At the HSE06 level, Li substituting for Au in Mn2AuC (space group R-3m) (14.3% Li) shows an electronic DOS in a window of about ±0.4 eV centered on the Fermi energy of 0.282 states/eV per atom, a spin polarization around the Fermi energy of 3.06 %, a cell spin magnetic moment of 47.72 μB and a largest local magnetic moment (spin contribution) of 3.626 μB.
At the optB88-vdW level, Na substituting for Al in rhombohedral LaAlO3 (space group R-3c) (1 in 8) shows a cell spin magnetic moment of 1.911 μB and a largest local magnetic moment (spin contribution) of 0.103 μB.
According to rVV10, an Au dopant on an Ag site (next to 10 Ag and 2 As) in tetragonal Ag8As (space group I4/mmm, no. 139) (1 in 24) has an electronic DOS in a window of about ±0.4 eV centered on the Fermi energy of 0.307 states/eV per atom.
At the vdW-DF3-opt1 level, orthorhombic MgCd2Ga (space group Cmcm, no. 63) (remark: doubtful: it includes the strain energy of another functional's geometry) shows a ΔH_mix relative to Mg3Ga (Cmcm) and Cd3Ga (Cmcm) of -39.76 meV atom⁻¹.
At the HSE06 level, a neutral missing Al atom (14-fold site) in monoclinic CaFe4Al8 (space group C2/m, no. 12) (26-atom cell) shows an electronic DOS in a window of about ±0.4 eV centered on the Fermi energy of 0.306 states/eV per atom, a spin polarization around the Fermi energy of -16.35 %, a cell spin magnetic moment of 18.63 μB and a largest local magnetic moment (spin contribution) of 2.619 μB.
At the r²SCAN+SOC level, a W dopant on a Mo site in hexagonal MoRu5 (space group P-6m2, no. 187) (16.7% W) shows an electronic DOS in a window of about ±0.4 eV centered on the Fermi energy of 0.884 states/eV per atom.
According to rMS-RPBEl, tetragonal LaPdGeP (space group P4/nmm, no. 129) has an electronic DOS in a window of about ±0.4 eV centered on the Fermi energy of 0.482 states/eV per atom.
At the r²SCAN+D3(BJ)-ATM level, the (11-20) surface of YCuSi (space group P63/mmc) (6.1 Å film) shows an electronic DOS in a window of about ±0.2 eV centered on the Fermi energy of 0.778 states/eV per atom.
At the N12 level, Sc substituting for Y (8-fold site) in Y5Ge3 (space group P63/mcm) (1 in 20) (remark: doubtful: it includes the strain energy of another functional's geometry) shows a substitution energy E_sub of -0.01 eV.
At the LDA level, a neutral Pt-on-Te antisite defect in monoclinic Pt2S2SeTe (space group P2/m, no. 10) (24-atom cell, from the pure elements) (remark: doubtful: it includes the strain energy of another functional's geometry) shows a defect formation energy of 1.15 eV.
At the HSE06 level, a (11-20)-oriented hexagonal ScPdSi surface (space group P-6m2, no. 187) (6.3 Å film) (remark: doubtful: the cells may differ in a second way, such as a distortion that only some of them made, so their differences needn't come from the stated change) shows an electronic DOS in a window of about ±0.2 eV centered on the Fermi energy of 0.421 states/eV per atom.
According to r²SCAN+SOC, a (11-20)-oriented hexagonal BaAg2 surface (space group P6/mmm, no. 191) (7.2 Å film) has an electronic DOS in a window of about ±0.2 eV centered on the Fermi energy of 0.376 states/eV per atom.